First-principles data

compound  space group  theory  result
Sr3Ca3As4P2  P-62m, hexagonal  r²SCAN + SOC  valence spin splitting 0.00 meV; conduction spin splitting 0.00 meV
Rb2K2ZnAs2  R-3m, rhombohedral  r²SCAN + SOC  valence spin splitting 0.00 meV; valence spin splitting coefficient α 0.00 eV Å; conduction spin splitting 0.00 meV; conduction spin splitting coefficient α 0.00 eV Å
C17H10BrNO4  P21, monoclinic  r²SCAN + SOC  valence spin splitting 4 meV; conduction spin splitting 1 meV
NaIn(SeO3)2  Pnma  r²SCAN + SOC  valence spin splitting 0.00 meV; valence spin splitting coefficient α 0.00 eV Å; conduction spin splitting 0.00 meV; conduction spin splitting coefficient α 0.00 eV Å